{"formula": "SiO2(101) (α-cristobalite, 4.9 single silanols/nm²)", "case": "band of the Mo-O stretch of O bonded to Mo (one mode per cell) at the reacting site before the step O-MoOCl3* + H → O-MoOCl2* + HCl (earlier: MoOCl4 binds at O-H and loses Cl as HCl), computational cell 1.6 nm² in area", "xc": "DFT (PBEsol)", "mean bond length ⟨r⟩ of the stretching bonds [Å]": 1.658}
{"formula": "otherwise H-covered Si(001)-2×1", "case": "reaction Ga(CH3)2* + H* → GaCH3* + CH4(g) (elimination from an adsorbed fragment; the group's CH3 leaves with the other site's H, and its Ga atom bonds to that site) at neighbouring atoms of two dimers in one row (Si-Ga(CH3)2 and Si-H), 2.36 nm² cell", "xc": "r2SCAN+rVV10", "remark": "not checked against measurements", "reaction energy ΔE with the products at infinite separation [eV]": 0.39, "energy change to the adsorbed products, before desorption [eV]": 0.25, "desorption energy of the gas-phase product [eV]": 0.14}
{"formula": "chlorinated m-HfO2(-111) with 2.3 on-top Cl and 6.9 bridge-site Cl per nm²", "case": "recoil ejection of O from the surface, recoil of an O lying 2.20 Å below the topmost atom (3 O-Hf bonds to the surface) at 25° to the outward normal, random open azimuth, 1.31 nm² supercell at 0 K", "xc": "DFT (r2SCAN)", "average O-Hf bond length to the surface before the kick [Å]": 2.03, "atoms-in-molecules (AIM) charge on the kicked O before the impulse [e]": -1.25, "average Bader charge on the bonded Hf neighbours prior to recoil [e]": 2.57}
{"formula": "Al2SiO5 on (0001)-oriented GaN", "case": "Ga atom (bonded to 3 N at 1.87 to 1.89 Å; 0.0 Å from the defect's centre; 1.2 Å into the GaN from the interface at the Ga face (0001) of GaN) at a Ga dangling bond (backed by three N) (charge +1; 1.2 Å into the GaN from the interface at the Ga face (0001) of GaN) in a stack", "xc": "PBEsol ΔSCF on HSE06 geometries", "remark": "atoms' shifts narrowly missed their lab check; one small model of the interface", "ΔE_B(Ga 2p) with respect to the mean E_B inside the GaN without the defect [eV]": 1.38, "initial-state contribution to the Ga 2p core-level shift relative to the mean line position inside defect-free GaN [eV]": 1.38, "Ga 2p CLS, final-state term (zero at the mean line inside defect-free GaN) [eV]": 0.00}
{"formula": "bixbyite indium sesquioxide", "sg": "Ia-3, no. 206", "case": "N_O, spin state with total moment 1 μB for defect charge 0 and 0 μB for defect charge -1", "xc": "HISS", "remark": "such values missed their lab check", "energy released on relaxing charge state 0 from the equilibrium geometry of charge state -1 to its own [eV]": 1.13, "Huang–Rhys factor on the q = 0 potential energy surface, starting from the q = -1 structure": 34, "effective vibrational quantum ħΩ at charge 0 along the generalized coordinate Q between charge states 0 and -1 [meV]": 30, "energy released on relaxing charge state -1 from the equilibrium geometry of charge state 0 to its own [eV]": 1.31, "Huang–Rhys factor on the q = -1 potential energy surface, starting from the q = 0 structure": 32, "effective vibrational quantum ħΩ at charge -1 along the generalized coordinate Q between charge states 0 and -1 [meV]": 38}
{"formula": "Si3Ge (P-4m2) doped with bismuth to 1.9×10²⁰ cm⁻³ (1.56% of the germanium sites)", "case": "neutral dopants arranged periodically in an ordered alloy, fixed undoped r2SCAN cell, without spin-orbit interaction", "xc": "LAK on r2SCAN geometries", "remark": "not checked against measurements; the sampled k-points may miss some valleys", "Fermi level relative to the conduction band minimum of the undoped host at the same electron concentration with a jellium background [eV]": 0.200}
{"formula": "amorphous Ga2O3", "case": "O atom (of a hydroxyl; neighbours Ga at 1.91 Å (which has 4 O), Ga at 2.05 Å (6 O), Ga at 2.30 Å (6 O); H at 0.976 Å; 0.98 Å from the defect) at interstitial H (charge +1; as a hydroxyl; nearest metals Ga at 2.3 Å, Ga at 2.4 Å, Ga at 2.7 Å, Ga at 2.7 Å and Ga at 3.0 Å)", "xc": "LAK with a full core hole on r2SCAN geometries", "remark": "such values missed their lab check; a learned potential made the glass", "O K-edge XAS onset shift vs. the same atom in the defect-free structure [eV]": 1.67, "shift in the center of gravity of the O K-edge absorption relative to the same atom without the defect [eV]": 0.48}
{"formula": "(0001) surface of β-Si3N4 terminated by OH (6.0 nm⁻²) and NH (6.0 nm⁻²)", "case": "etch step (*N)2SiF2 + HF(g) + H2O(g) → (*N)SiF3 + *NH + H2O(g) (HF breaking the Si-N back bond, with H2O as the proton's relay; once the site has reacted with 1 HF; the site also has a dative bond to *NH2), simulation box with 1.50 nm² in-plane area", "xc": "r2SCAN+rVV10", "remark": "not checked against measurements; a better way to the gas may need less; the surface is metastable, as it has a lower form", "desorption energy of the gas-phase product [eV]": 0.51}
{"formula": "monolayer-F-covered 4H-SiC(0001), one F per top-layer Si atom", "case": "etch step (*C)3SiF + F(g) → (*C)2SiF2 + *C• (F• breaking the Si-C back bond, from the Si side), periodic surface cell, 0.98 nm² in area", "xc": "transition-state theory on RPBE//r2SCAN+rVV10", "remark": "r2SCAN+rVV10 missed its lab check on barriers; on the hexagonally stacked one of this polytype's two terraces; semilocal DFT tends to lower or remove radicals' barriers", "log10 of the gas-surface reaction rate per open site in s⁻¹ at 1 Torr and 25 °C, gas phase as the initial state": -7.2, "log10 of the gas-surface reaction rate per open site in s⁻¹ at 1 Torr and 250 °C, gas phase as the initial state": -2.5, "log10 of the gas-surface reaction rate per open site in s⁻¹ at 1 Torr and 600 °C, gas phase as the initial state": 0.1}
{"formula": "Al(C2H5)3 adsorbed on Al-terminated θ-CuAl2(001) precovered with 1.1 hfac per nm²", "case": "1.83 nm² cell, hfac: hexafluoroacetylacetonate", "xc": "RPBE//rev-vdW-DF2", "remark": "the same calculation in rev-vdW-DF2 missed its lab check on clean surfaces; the surface itself rearranges; the clean surface's cell may differ in width", "adsorption energy relative to that on the clean surface (positive = destabilized) [eV]": 0.44}
{"formula": "F_Se in free-standing puckered monolayer SnSe", "xc": "hybrid DFT (HSE06)", "remark": "one charge is never the lowest in HSE06 (negative U); such values missed their lab check", "(+1/0) charge transition level above the VBM [eV]": 1.24, "(+1/0) charge transition level below the CBM [eV]": 0.36, "ε(+1/0) − E_vac [eV]": -3.54, "(0/-1) charge transition level above the VBM [eV]": 0.98, "(0/-1) charge transition level below the CBM [eV]": 0.62, "ε(0/-1) − E_vac [eV]": -3.79}
{"formula": "hydroxylated hexagonal La2O3(0001) (10.0 OH/nm²)", "case": "Cl atom (in Cl5Si2; bonded to Si; accepting an H bond from O; one of 4 alike) of the adsorbed product of the step O-H* + Si2Cl6 → O-Si(SiCl3)Cl2* + HCl (SiCl3 = trichlorosilyl), coverage 0.83 × 10¹⁴ cm⁻²", "xc": "r2SCAN on r2SCAN+rVV10 geometries", "remark": "one of several forms of this termination; the surface is metastable, as it has a lower form; the product may have lower forms; a little less sure, as it converged slowly", "Bader charge of Cl with the core hole (hole charge included) [e]": 0.00, "gain in QTAIM electron population of the adsorbate due to the core hole (exaggerates the charge transfer)": 0.13}
{"formula": "hafnium zirconate", "sg": "Pc, no. 7", "case": "C_O–Si_Hf, polar orthorhombic phase, Hf and Zr in alternate (001) planes, charge +2, on the O site with 2 Hf at 2.12 to 2.24 Å and 2 Zr at 2.15 to 2.26 Å, atom: Si with 4 O at 1.69 to 1.90 Å and 1 C at 1.87 Å, part of the defect", "xc": "HSE06 ΔSCF on r2SCAN geometries", "remark": "such values missed their lab check; the frozen core may make Si's shifts 10 to 20% too large", "Si 2p binding energy minus that of silicon substituting for hafnium in charge state 0 [eV]": -0.53}
{"formula": "titanium monosilicide", "sg": "Pnma, no. 62", "case": "free-standing [010] nanowire (d = 1.36 nm), 36 atoms per unit cell, composition Ti18Si18", "xc": "DFT (r2SCAN)", "remark": "not checked against measurements; magnetic here, unlike the bulk, perhaps spuriously", "energy per atom relative to the bulk crystal at 0 K [eV atom⁻¹]": 0.629, "effective surface energy γ_eff at 0 K (excess energy per nominal area) [J/m2]": 2.33}
{"formula": "single Al adatom at an Mg-substituted A-type step of Al(111), with every second edge atom replaced by Mg", "xc": "transition-state theory on RPBE with r2SCAN+rVV10's prefactor", "remark": "the same calculation in r2SCAN+rVV10 missed its lab check on barriers; the adatom is metastable, as it's lower once it enters or rearranges the surface; the added element's arrangement is assumed; only a scale, as the barrier is under 3 kT", "per-path rate constant for adatom hopping on the terrace at 100 °C [s⁻¹]": 2.2e+11, "per-path rate constant for adatom hopping on the terrace at 250 °C [s⁻¹]": 5e+11, "per-path rate constant for adatom hopping on the terrace at 400 °C [s⁻¹]": 7.9e+11}
{"formula": "aqueous oxidation of the Ge-Ge bond of GeH3-GeH3 (a cluster model of germanium) by peracetic acid with HF", "case": "3 additional explicit water molecules, 1 M preassociated etchant, single-step oxidation", "xc": "ωB97M-V/C-PCM//B3LYP-D4", "remark": "this method missed its lab check", "reactant-complex free energy at 25 °C, referenced to the free reactants [kJ mol⁻¹]": 35.1, "ΔG_PC relative to isolated reactants (T = 25 °C) [kJ mol⁻¹]": -330.7}